Calculated properties

According to r2SCAN meta-GGA, interstitial Ni in SrNb8O14 in Pbam has a volume change on inserting one Ni atom of 11.3 Å3 and a net cell magnetic moment change ΔM for one added Ni atom of 2.12 Bohr magnetons.
At the r2SCAN meta-GGA level, the Ni interstitial in BeZnGe2N4 in No. 82 shows a volume change on inserting one Ni atom of 16.4 Å3 and a net cell magnetic moment change ΔM for one added Ni atom of 0.00 Bohr magnetons.